| Crystal | Case | Theory | Remark | Smallest bond length d(O–Zn) [angstrom] | Longest O–Zn bond length [angstrom] | Bond length between surface O and adsorbate Hf [angstrom] |
|---|---|---|---|---|---|---|
| clean amorphous InGaZnO₄ surface | surface O atom (bonded to 3 Zn, and to Hf of the adsorbate; 1.6 Å below the adsorbate-free surface's top heavy atom) beside the adsorbed product of the step Hf(NMe2)3* → Hf(NMe2)2* + NMe2* (earlier: Hf(NMe2)4 dissociates at its bond to NMe2), coverage 0.86 per nm² | r2SCAN+rVV10 | one small patch, and a learned potential made the glass; the product may have lower forms | 1.91 | 2.00 | 2.23 |